{"formula": "isolated Rh adatom on Rh(111) biaxially compressed by 1.5%", "xc": "DFT (PBEsol)", "nearest-neighbour distance to Rh at the preferred adsorption site [Å]": 2.46, "height above the topmost atom of the clean surface at the most stable adsorption site [Å]": 1.96, "QTAIM (Bader) charge at the minimum-energy site [e]": 0.03, "adatom local spin magnetic moment, magnitude, by Hirshfeld analysis at the energetically most favourable site [μB]": 0.00, "hcp−fcc hollow-site energy difference [eV]": 0.036}